tetragonal TiRuNiAl (P4mm) / LDA (remark: doubtful: it includes the strain energy of another functional's geometry) / E_f: -0.7 eV/atom
Sb2SSeTe (P21/m), (010) surface, 4.1 Å film / GGA-PBE / CBM depth below vacuum: 3.5 eV